Simulation summary

When IrRhCa2Ge2 [Ibam, No. 72] is calculated with r²SCAN, the reflection dip wavelength λ_dip is 420 nm and the reflectivity at the dip is 34 %.